DFT results

crystal	space group	method	remark	result
CaBaSn$_{2}$O$_{6}$	P4/mmm	MACE-MPA-0 (machine-learned potential)	-	G$_{VRH}$ 80.13 GPa; Hill-averaged Young's modulus 202.3 GPa; elastic stiffness coefficient c$_{11}$ 262.8 GPa; elastic stiffness coefficient c$_{12}$ 87.45 GPa; elastic stiffness coefficient c$_{13}$ 77.53 GPa; elastic stiffness coefficient c$_{33}$ 266.6 GPa
Hg$_{6}$ZnSeTe$_{6}$	R3m	Stillinger-Weber (force field)	-	G$_{VRH}$ 16.03 GPa; Hill-averaged Young's modulus 43.11 GPa; elastic stiffness coefficient c$_{11}$ 69.70 GPa; elastic stiffness coefficient c$_{12}$ 35.94 GPa; elastic stiffness coefficient c$_{13}$ 32.89 GPa; elastic stiffness coefficient c$_{33}$ 72.99 GPa
Pb$_{2}$TiMnO$_{6}$	P4/mmm	SevenNet-l3i5 (machine-learned potential)	-	G$_{VRH}$ 78.41 GPa; Hill-averaged Young's modulus 201.2 GPa; elastic stiffness coefficient c$_{11}$ 235.5 GPa; elastic stiffness coefficient c$_{12}$ 107.7 GPa; elastic stiffness coefficient c$_{13}$ 104.7 GPa; elastic stiffness coefficient c$_{33}$ 290.9 GPa
CaMg$_{2}$N$_{2}$	P$\bar{3}$m1	r²SCAN	-	G$_{VRH}$ 83.66 GPa; Hill-averaged Young's modulus 201.0 GPa; elastic stiffness coefficient c$_{11}$ 232.1 GPa; elastic stiffness coefficient c$_{12}$ 64.83 GPa; elastic stiffness coefficient c$_{13}$ 56.59 GPa
TaWCN	P3m1	PET-OMat-S (machine-learned potential)	-	G$_{VRH}$ 228.1 GPa; Hill-averaged Young's modulus 562.7 GPa; elastic stiffness coefficient c$_{11}$ 659.3 GPa; elastic stiffness coefficient c$_{12}$ 209.2 GPa; elastic stiffness coefficient c$_{13}$ 163.4 GPa; elastic stiffness coefficient c$_{33}$ 779.7 GPa
SiSn	R$\bar{3}$m	GFN1-xTB (tight binding)	-	G$_{VRH}$ 15.79 GPa; Hill-averaged Young's modulus 43.07 GPa; elastic stiffness coefficient c$_{11}$ 69.81 GPa; elastic stiffness coefficient c$_{12}$ 42.24 GPa; elastic stiffness coefficient c$_{13}$ 36.68 GPa; elastic stiffness coefficient c$_{33}$ 109.7 GPa
Fe$_{6}$PtNi	P4/mmm	MACE-MPA-0 (machine-learned potential)	-	G$_{VRH}$ 63.86 GPa; Hill-averaged Young's modulus 173.1 GPa; elastic stiffness coefficient c$_{11}$ 319.2 GPa; elastic stiffness coefficient c$_{12}$ 83.55 GPa; elastic stiffness coefficient c$_{13}$ 191.0 GPa; elastic stiffness coefficient c$_{33}$ 225.7 GPa
TaNb2WO8	Cmm2	PET-OMAD-S (machine-learned potential)	-	G$_{VRH}$ 101.4 GPa; Hill-averaged Young's modulus 267.9 GPa; VRH Poisson's ratio 0.322; v$_{L}$ (polycrystal) 6.888 km/s; speed of sound (shear waves, polycrystal) 3.533 km/s; Debye temperature Θ$_{D}$ from the average sound velocity 521.0 K
LiAg$_{7}$O$_{4}$	R$\bar{3}$m	MACE-MPA-0 (machine-learned potential)	-	G$_{VRH}$ 4.63 GPa; Hill-averaged Young's modulus 13.54 GPa; elastic stiffness coefficient c$_{11}$ 72.39 GPa; elastic stiffness coefficient c$_{12}$ 65.16 GPa; elastic stiffness coefficient c$_{13}$ 53.16 GPa; elastic stiffness coefficient c$_{33}$ 57.98 GPa
Lu$_{4}$Bi$_{3}$P	Pm$\bar{3}$m	GGA-PBEsol	doubtful	G$_{VRH}$ 43.94 GPa; Hill-averaged Young's modulus 108.6 GPa; elastic stiffness coefficient c$_{11}$ 170.8 GPa; elastic stiffness coefficient c$_{12}$ 17.25 GPa; elastic stiffness coefficient c$_{44}$ 29.69 GPa; VRH Poisson's ratio 0.236
Fe$_{4}$CoPtNi$_{4}$	Pm	EAM (force field)	-	G$_{VRH}$ 52.84 GPa; Hill-averaged Young's modulus 142.5 GPa; VRH Poisson's ratio 0.349; v$_{L}$ (polycrystal) 4.682 km/s; speed of sound (shear waves, polycrystal) 2.256 km/s; Debye temperature Θ$_{D}$ from the average sound velocity 335.6 K
B$_{2}$NP	P3m1	PET-OMat-S (machine-learned potential)	-	G$_{VRH}$ 178.7 GPa; Hill-averaged Young's modulus 417.5 GPa; elastic stiffness coefficient c$_{11}$ 423.6 GPa; elastic stiffness coefficient c$_{12}$ 78.49 GPa; elastic stiffness coefficient c$_{13}$ 75.21 GPa; elastic stiffness coefficient c$_{33}$ 604.1 GPa